Calculated properties

Ba3SeO6 in R-3, neutral O vacancy, 30-atom cell, from the pure elements by AM05 (remark: doubtful: it includes the strain energy of another functional's geometry) -> defect formation energy 2.36 eV
Mo10Si5P in C2, neutral Si-on-Mo antisite (6-fold site), 32-atom cell, from the pure elements by r2SCAN -> defect formation energy 0.76 eV
InPtF6 in P-1, triclinic, neutral vacancy on the Pt sublattice (VPt), 32-site supercell, all Δμ = 0 relative to the elemental phases by r²SCAN+D3(BJ) -> defect formation energy -0.43 eV
ScHfGa6 in P4/mmm, neutral Sc vacancy, 32-atom cell, from the pure elements by PBEsol (remark: doubtful) -> defect formation energy 2.36 eV
SrPuO4 in R-3m, neutral O vacancy (10-fold site), 24-atom cell, from the pure elements by r2SCAN (remark: doubtful: it includes the strain energy of another functional's geometry) -> defect formation energy -0.94 eV
FeMg2O4 in Fddd, orthorhombic, neutral vacancy on the Mg sublattice (VMg), 28-site supercell, all Δμ = 0 relative to the elemental phases by PBEsol (remark: doubtful: it relaxed to a cell whose proportions differ from the given one's by over 8%) -> defect formation energy 5.73 eV
RuTiBa2O6 in I4/mmm, tetragonal, neutral O self-interstitial (O_i), 30-site supercell, all Δμ = 0 relative to the elemental phases by rev-vdW-DF2 (remark: doubtful: it includes the strain energy of another functional's geometry) -> defect formation energy 2.13 eV
Ga3Ir2Sc3 in P31m, trigonal, neutral Ir self-interstitial (Ir_i), 24-site supercell, all Δμ = 0 relative to the elemental phases by HSE06 (remark: doubtful: it includes the strain energy of another functional's geometry) -> defect formation energy -2.14 eV
Cu4Au2Pt3 in C2/m, monoclinic, neutral antisite Pt on the Cu sublattice (PtCu) (next to 3 Au, 3 Cu and 6 Pt), 36-site supercell, all Δμ = 0 relative to the elemental phases by PET-OMat-S (machine-learned potential) -> defect formation energy 0.15 eV
GaBP2 in P-4m2, tetragonal, neutral H interstitial defect (H_i), 32-site supercell, all Δμ = 0 relative to the elemental phases by PBEsol -> defect formation energy 1.28 eV
AlCu3Pt in R3m, rhombohedral, neutral vacancy on the Pt sublattice (VPt), 35-site supercell, all Δμ = 0 relative to the elemental phases by r2SCAN -> defect formation energy 1.63 eV
AlSnS2 in R-3m, neutral Al-on-Sn antisite, 28-atom cell, from the pure elements by optB86b-vdW (remark: doubtful: it includes the strain energy of another functional's geometry) -> defect formation energy 0.33 eV
Ta4Zr3C7 in P1, triclinic, neutral vacancy on the Ta sublattice (VTa) (site 3 of 4), 42-site supercell, all Δμ = 0 relative to the elemental phases by PBEsol -> defect formation energy 6.04 eV
Ga6PAs2Sb3 in Cm, monoclinic, neutral antisite Sb on the As sublattice (SbAs) (site 2 of 2), 36-site supercell, all Δμ = 0 relative to the elemental phases by HSE06 (remark: doubtful: it includes the strain energy of another functional's geometry) -> defect formation energy 0.59 eV
Zr6PtGe2 in P31m, neutral Pt-on-Ge antisite, 27-atom cell, from the pure elements by r2SCAN -> defect formation energy 0.54 eV
MgRh4Zn3 in R-3m, neutral Zn vacancy (site 2 of 2), 32-atom cell, from the pure elements by r2SCAN -> defect formation energy 3.27 eV
SnZnKCs in P2_1/m, monoclinic, neutral antisite Sn on the Zn sublattice (SnZn), 32-site supercell, all Δμ = 0 relative to the elemental phases by r2SCAN -> defect formation energy 0.36 eV
AgPd2RhMg4 in R-3m, rhombohedral, neutral antisite Ag on the Pd sublattice (AgPd), 32-site supercell, all Δμ = 0 relative to the elemental phases by LDA (remark: doubtful: it includes the strain energy of another functional's geometry) -> defect formation energy 0.85 eV
AgPd2Sc2 in P4/mbm, tetragonal, neutral antisite Sc on the Ag sublattice (ScAg), 30-site supercell, all Δμ = 0 relative to the elemental phases by PBEsol -> defect formation energy -0.43 eV
CuAuPtTi in I-4m2, tetragonal, neutral vacancy on the Au sublattice (VAu), 32-site supercell, all Δμ = 0 relative to the elemental phases by PBEsol -> defect formation energy 1.65 eV
NiIrGe2Si2 in R-3m, rhombohedral, neutral vacancy on the Ir sublattice (VIr), 24-site supercell, all Δμ = 0 relative to the elemental phases by PBEsol -> defect formation energy 1.75 eV
Al2Co8NbTa in P3m1, trigonal, neutral vacancy on the Al sublattice (VAl) (next to 3 Al, 12 Co and 1 Nb), 36-site supercell, all Δμ = 0 relative to the elemental phases by MACE-MPA-0 (machine-learned potential) -> defect formation energy 2.53 eV
BeO in Pm-3n, neutral O interstitial, 48-atom cell, O-rich by r2SCAN -> defect formation energy 1.84 eV
In2V3TiC2 in P3m1, trigonal, neutral vacancy on the vanadium sublattice (v_V) (site 1 of 3), 32-site supercell, all Δμ = 0 relative to the elemental phases by BLYP (remark: doubtful: it includes the strain energy of another functional's geometry) -> defect formation energy 2.27 eV